First-principles data

formula & space group & system & functional & remark & ΔEf [eV/atom] \\
\hline
monoclinic K2Na2PdPtAs4 & C2/m, #12 & - & vdW-DF2 & - & -0.55 \\
TaNb4V2N7 & P-6m2 & - & r2SCAN meta-GGA & - & -1.29 \\
trigonal Sc6Sn2S & P-3m1, #164 & - & SOGGA & - & -0.83 \\
LaZnSi & P-6m2 & - & rev-vdW-DF2 & doubtful: it includes the strain energy of another functional's geometry & -0.65 \\
Y2C & Fd-3m & - & MS0 & doubtful: it includes the strain energy of another functional's geometry & -0.37 \\
tetragonal Ta3WMo2 & P4/mmm, #123 & - & optB88-vdW & doubtful: it includes the strain energy of another functional's geometry & -0.17 \\
Nb2PtAl3 & P63/mmc & - & HSE06 hybrid DFT & doubtful: it includes the strain energy of another functional's geometry & -0.81 \\
monoclinic La3GaAl4O12 & Cm, #8 & - & GGA-PBEsol & - & -3.04 \\
rhombohedral TiSn2S6 & R-3, #148 & sheet, 1-layer & r2SCAN+D3(BJ) & - & -0.77 \\
Ta2MoMnRu2 & I4mm & - & HSE06 hybrid DFT & doubtful: it includes the strain energy of another functional's geometry & 0.03 \\
cubic V4SbSe8 & F-43m, #216 & - & PET-OMat-S (machine-learned potential) & - & -0.59 \\
orthorhombic CsK2CdF5 & Immm, #71 & - & r2SCAN meta-GGA & - & -2.82 \\